Q: What does LDA give for Li2GeN2 [I4/mmm, no. 139]?
A: The ΔEf is -0.30 eV atom⁻¹.

Task: estimate the WC result for the rhenium iron boride ReFeB2 [Amm2, no. 38].
Answer: net magnetization 0.39 Bohr magnetons per atom

Task: estimate the r2SCAN result for the Zr-Ni-Al compound ZrNi6Al [P4/mmm, no. 123] (-3% (110) biaxial strain).
Answer: mean atomic volume 11.5 Å³/atom

Task: estimate the r²SCAN+rVV10 result for FePt5 [Cmmm].
Answer: net magnetization 0.85 Bohr magnetons per atom